Formula & Symmetry & Method & Result \\
\hline
PtCu4Au4 & #139 & r2SCAN & electronic density of states N(E_F) with SO coupling 0.26 per eV per atom \\
C8H6N3NaO2 & #15 & r2SCAN+rVV10 & electron effective mass m* 5.20 m₀ \\
TiNiPtAl & #216 & r2SCAN & electronic density of states N(E_F) with SO coupling 0.78 per eV per atom; atomisation energy per atom including spin-orbit effects 5.32 eV/atom \\
C14H20CuN10O8 & #2 & r2SCAN+rVV10 & effective density of states in the valence band at 300 K 5e+20 per cm³; VB1–VB2 splitting in the spin channel of the VBM 0.02 eV; depth of the opposite-spin valence-band top below the VBM 0.05 eV \\
Ba2Mg5Ag4 & #69 & r2SCAN & color coordinate L* 86; CIE 1976 a* coordinate 1; CIELAB b* 3; C* 3 \\
Li4GeO4 & #63 & r2SCAN & electron density-of-states effective mass 0.58 m₀; 300 K effective density of conduction-band states N_C 1.1e+19 per cm³; gap to the next-higher conduction band 1.62 eV; hole effective mass 3.4 m₀; m_h* (DOS) 4.9 m₀; effective density of states in the valence band at 300 K 2.8e+20 per cm³ \\
CaAgIrF6 & #163 & r2SCAN shifted to the HSE06 gap & refractive index in the long-wavelength limit 1.62; clamped-ion dielectric permittivity ε(∞) 2.62; real part of the complex refractive index at 589 nm 1.64; long-wavelength refractive-index anisotropy 0.035; birefringence at a wavelength of 589 nm 0.037; Abbe value 40 \\
Ca4MgIn & #12 & r2SCAN & plasma frequency ω_p 3.88 eV; Fermi velocity v_F (rms) 5.39 ×10⁵ m/s; resistivity–mean free path product (ρλ) 19.4 ×10⁻¹⁶ Ω m²; ω_p,min 2.78 eV; Drude plasma energy (maximum over directions) 4.48 eV; ρλ product along the best axis 15.0 ×10⁻¹⁶ Ω m² \\
NaPuBe2H8 & #147 & r2SCAN & average QTAIM charge of Na 0.87 e; average QTAIM charge of Pu 1.85 e; average QTAIM charge of Be 1.62 e; average QTAIM charge of H -0.74 e \\
A15 Nb3Sn & Pm-3n & r2SCAN & 4d orbital population per Nb atom (occupied states) 4.3; occupied Nb 4d band center relative to the Fermi level -1.74 eV; 5s orbital population per Sn atom (occupied states) 1.2; occupied Sn 5s band center relative to the Fermi level -8.28 eV; 5p orbital population per Sn atom (occupied states) 2.8; occupied Sn 5p band center relative to the Fermi level -3.14 eV \\
Ca2NiAl3 & R-3m & r2SCAN & 3d orbital population per Ni atom (occupied states) 8.9; occupied Ni 3d band center relative to the Fermi level -1.56 eV; 3p orbital population per Al atom (occupied states) 2.7; occupied Al 3p band center relative to the Fermi level -2.60 eV \\
BiTaW2O10 & #38 & HSE06 & calculated smallest valence-to-conduction band separation at the same k-point 2.39 eV; calculated electronic band gap E_g with SOC included 1.81 eV; calculated spin-orbit-corrected direct band-gap energy 2.32 eV \\